DFT results

[DD-PBE0 on HSE06 geometries] alpha-GaN, Mn incorporated on the Ga sublattice (MnGa), charge +1, spin 3/2, about Cs symmetry, nucleus: Ga with 4 N at 1.93 to 2.01 Å, 3.21 Å from the atom with the most spin (remark: the isotropic part lacks core polarization): Fermi contact term for ⁶⁹Ga = 17.3 MHz, dipolar hyperfine coupling T(⁶⁹Ga) (A∥ = A_iso + 2T) = 1.16 MHz